According to HISS, Hf2InW (space group #123) has a lowest optical phonon frequency at Γ (imaginary shown as negative) of 92.02 cm-1.
At the PBEsol level, IrRuSi2Sr (space group #119) shows a lowest optical phonon frequency at Γ (imaginary shown as negative) of 133.9 cm-1, a ρab (phonon-limited, 300 K) of 24.24 μΩ·cm, a c-axis electron-phonon resistivity at 300 K of 13.14 μΩ·cm, a dimensionless electron–phonon coupling λel-ph of 0.273 and an electron mean free path (EMFP) at 300 K of 8.910 nm.
At the PET-OMat-S+D3(BJ) (machine-learned potential) level, O8Se3Te (space group #40) shows a lowest optical phonon frequency at Γ (imaginary shown as negative) of -52.35 cm-1.
According to r2SCAN, Ca4Ir2Pt2C3N (space group Fmmm) has a lowest optical phonon frequency at Γ (imaginary shown as negative) of 42.34 cm-1.
At the SevenNet-l3i5 (machine-learned potential) level, Cd3SSe3Sn (space group #160) (external pressure of 1.5 GPa) shows a lowest optical phonon frequency at Γ (imaginary shown as negative) of 43.18 cm-1.
According to MACE-MPA-0 (machine-learned potential), Na2O6TeTi (space group #225) has a lowest optical phonon frequency at Γ (imaginary shown as negative) of -137.3 cm-1.
At the PBEsol level, Mg2La2Pd (space group I4/mmm) (on the lattice of Mg2Sc2Pd) shows a lowest optical phonon frequency at Γ (imaginary shown as negative) of 69.82 cm-1.
According to rVV10, BrS2Sb2ScSe2 (space group #12) (-1% uniaxial strain parallel to [010]) has a lowest optical phonon frequency at Γ (imaginary shown as negative) of 47.56 cm-1.
According to HSEsol, Nb2Mo3 (space group R-3m) (at 6 GPa) has a lowest optical phonon frequency at Γ (imaginary shown as negative) of 218.6 cm-1.
At the PET-OMAD-S (machine-learned potential) level, AlBi3Ga2 (space group #25) (remark: metallic, and in good metals electrons carry most of the heat; the lattice part leaves out scattering by electrons, so may be too high) shows a lowest optical phonon frequency at Γ (imaginary shown as negative) of 25.77 cm-1, an average lattice thermal conductivity at 300 K of 8.458 W m-1 K-1 and an average κL at 300 K (isotopically pure) of 8.480 W m-1 K-1.
At the PBEsol level, La6MnN2Zn (space group #139) ((110) biaxial strain, ε = +1.2%) shows a lowest optical phonon frequency at Γ (imaginary shown as negative) of 33.67 cm-1.
At the rVV10 level, Ge2InSbSe5 (space group #160) (using the Ge2BiSbSe5 cell parameters) shows a lowest optical phonon frequency at Γ (imaginary shown as negative) of 10.94 cm-1.